Calculated properties

Calculations on TaMo5 [Cmmm] with r2SCAN+SOC yield a mean density of states in a window of roughly ±0.4 eV centred on E_F of 0.501 states/eV per atom. With r2SCAN+rVV10, we obtain for the neutral potassium vacancy (V_K) in KSb2 [#227] (supercell size: 24 atoms) (remark: doubtful: the k-mesh, or the interpolation on it, may be too coarse) a mean density of states in a window of roughly ±0.4 eV centred on E_F of 0.257 states/eV per atom. With DFT-PBE, we obtain for a neutral K vacancy in K2PdH4 [I4/mmm] (35-atom cell) a mean density of states in a window of roughly ±0.4 eV centred on E_F of 0.172 states/eV per atom. Calculations on PdSe [#131] with DFT-PBEsol (remark: doubtful) yield a mean density of states in a window of roughly ±0.4 eV centred on E_F of 0.279 states/eV per atom. Calculations on oxygen replacing nitrogen (O_N) (next to 3 Ti and 3 Zr) in ordered Zr0.5Ti0.5N [#166] (1 in every 16 substituted) with PBEsol+U yield a mean density of states in a window of roughly ±0.4 eV centred on E_F of 0.377 states/eV per atom. Calculations on the neutral tellurium vacancy (V_Te) (next to 1 Au and 3 Ga) in GaAuTe2 [#156] (supercell size: 36 atoms) with DFT-PBE yield a mean density of states in a window of roughly ±0.4 eV centred on E_F of 0.296 states/eV per atom. Calculations on Ti2CN [C2/m] with PBE+U yield a mean density of states in a window of roughly ±0.4 eV centred on E_F of 0.291 states/eV per atom. With AM05, we obtain for gallium replacing aluminum (Ga_Al) in AlRu2Mo [#225] (1 in every 8 substituted) a mean density of states in a window of roughly ±0.4 eV centred on E_F of 0.763 states/eV per atom. Calculations on a neutral O vacancy in Zr3O [R-3c] (32-atom cell) with DFT-PBE yield a mean density of states in a window of roughly ±0.4 eV centred on E_F of 0.672 states/eV per atom. Calculations on a neutral gallium antisite on the arsenic site (Ga_As) in GaAlAsBi [#160] (supercell size: 28 atoms) with DFT (LDA) yield a mean density of states in a window of roughly ±0.4 eV centred on E_F of 0.213 states/eV per atom. Calculations on As substituting for Ge (site 3 of 5) in SnGe [Imm2] (1 in 15) with DFT-PBE (remark: doubtful: it relaxed to a cell whose proportions differ from the given one's by over 8%) yield a mean density of states in a window of roughly ±0.4 eV centred on E_F of 0.169 states/eV per atom. With DFT-PBE, we obtain for TiN [#194] a mean density of states in a window of roughly ±0.4 eV centred on E_F of 0.368 states/eV per atom. Calculations on Pd substituting for Ni (next to 4 Al and 10 Ni) in Ni3Al2 [P4/mmm] (1 in 24) with DFT-r2SCAN yield a mean density of states in a window of roughly ±0.4 eV centred on E_F of 0.593 states/eV per atom, a spin polarization near the Fermi level of -18.97 % and a maximum site-projected spin moment of 0.490 μ_B. Calculations on a 2D form of GaSbTe3 with DFT (LDA) yield a mean density of states in a window of roughly ±0.4 eV centred on E_F of 0.324 states/eV per atom. With SCAN, we obtain for TaW5N6 [P3m1] a mean density of states in a window of roughly ±0.4 eV centred on E_F of 0.649 states/eV per atom. With DFT-PBEsol, we obtain for MgFe2O4 [Fd-3m] (remark: not the ground state; doubtful) a mean density of states in a window of roughly ±0.4 eV centred on E_F of 0.580 states/eV per atom. With vdW-DF-C09, we obtain for Al3CuIr2Ru2 [#119] a mean density of states in a window of roughly ±0.4 eV centred on E_F of 0.726 states/eV per atom. Calculations on antimony replacing silicon (Sb_Si) (site 7 of 8) in Si4GeC [#6] (1 in every 24 substituted) with DFT-PBE yield a mean density of states in a window of roughly ±0.4 eV centred on E_F of 0.199 states/eV per atom. With DFT-PBEsol, we obtain for chlorine replacing sulfur (Cl_S) in ThSiS [#139] (1 in every 10 substituted) a mean density of states in a window of roughly ±0.4 eV centred on E_F of 0.262 states/eV per atom. Calculations on PtSSe [#156] with vdW-DF-cx yield a mean density of states in a window of roughly ±0.4 eV centred on E_F of 0.198 states/eV per atom. With DFT-PBE, we obtain for Hg substituting for In in Pt5InAs [P4/mmm] (1 in 4) a mean density of states in a window of roughly ±0.4 eV centred on E_F of 0.277 states/eV per atom. With rVV10, we obtain for a neutral Nb-on-W antisite in NbWSe4 [P-6m2] (24-atom cell) (remark: doubtful) a mean density of states in a window of roughly ±0.4 eV centred on E_F of 0.552 states/eV per atom. With DFT-r2SCAN, we obtain for ordered Si0.125Ge0.875 [#146] a mean density of states in a window of roughly ±0.4 eV centred on E_F of 0.082 states/eV per atom and a mixing enthalpy (reference states: Ge and Si, both in space group R-3) of 8.025 meV/atom. With WC, we obtain for a neutral nickel antisite on the silicon site (Ni_Si) in NiCo3Si8 [#221] (supercell size: 24 atoms) a mean density of states in a window of roughly ±0.4 eV centred on E_F of 0.395 states/eV per atom. With r2SCAN+rVV10, we obtain for CoFe3B2 [#42] (+1.6% (010) epitaxial strain, {110} in tetragonal indexing) a mean density of states in a window of roughly ±0.4 eV centred on E_F of 0.550 states/eV per atom, a spin polarization near the Fermi level of -42.94 % and a maximum site-projected spin moment of 2.329 μ_B. Calculations on Fe2CsSiAs [#107] with DFT-PBEsol yield a mean density of states in a window of roughly ±0.4 eV centred on E_F of 0.812 states/eV per atom, a spin polarization near the Fermi level of -62.36 % and a maximum site-projected spin moment of 1.333 μ_B. Calculations on V2AlB2 [Cmmm] with DFT (LDA) yield a mean density of states in a window of roughly ±0.4 eV centred on E_F of 0.920 states/eV per atom and a maximum site-projected spin moment of 0.000 μ_B. Calculations on Ti substituting for Ta (next to 8 Ta) in Ta7Nb [Im-3m] (1 in 28) with DFT-r2SCAN yield a mean density of states in a window of roughly ±0.4 eV centred on E_F of 1.277 states/eV per atom. With DFT (LDA), we obtain for Sn3C2Ge [P3m1] a mean density of states in a window of roughly ±0.4 eV centred on E_F of 0.194 states/eV per atom. With DFT-r2SCAN, we obtain for a neutral carbon antisite on the silicon site (C_Si) (next to 1 C) in Si2CGe [#160] (supercell size: 28 atoms) a mean density of states in a window of roughly ±0.4 eV centred on E_F of 0.037 states/eV per atom. With optB88-vdW, we obtain for TiAlGa2O6 [R3] a mean density of states in a window of roughly ±0.4 eV centred on E_F of 0.326 states/eV per atom, a spin polarization near the Fermi level of 94.98 % and a maximum site-projected spin moment of 0.845 μ_B. With rev-vdW-DF2, we obtain for the neutral sulfur vacancy (V_S) (site 4 of 4) in Mo2WNbS8 [#25] (supercell size: 24 atoms) a mean density of states in a window of roughly ±0.4 eV centred on E_F of 0.238 states/eV per atom.